Compound & Case & Theory & Remark & Average high-frequency dielectric constant ε$_∞$ \\
\hline
Gd-doped monoclinic Hf$_{0.75}$Zr$_{0.25}$O$_2$ (P21/c) with Gd on 12.5% of cation sites and charge-compensating vacancies on 3.12% of O sites & stress-free, one quasi-random Hf21Zr7Gd4O62 cell & r2SCAN & not checked against measurements & 4.52 \\
Gd-doped, O-deficient tetragonal ZrO$_2$ (P42/nmc) with Gd on 12.5% of cation sites and compensating vacancies on 3.12% of O sites & clamped to the polar phase's (001) plane at +2% biaxial strain, in its own lowest orientation, one quasi-random Zr28Gd4O62 cell & r2SCAN & not checked against measurements; the tetragonal cell is distorted, and is tetragonal only on average & 4.67 \\
P42/nmc tetragonal HfO$_2$:(La,F), La on 12.5% of cation sites, F on 6.25% of anion sites & stress-free, one quasi-random Hf28La4O60F4 cell & PBEsol & not checked against measurements; the tetragonal cell is distorted, and is tetragonal only on average & 4.98 \\
polar Pca2₁ Hf$_{0.5}$Zr$_{0.5}$O$_2$ with cation-site fractions of 3.12% Al and 3.12% P & stress-free, one quasi-random Hf15Zr15AlPO64 cell & PBEsol & not checked against measurements & 5.17 \\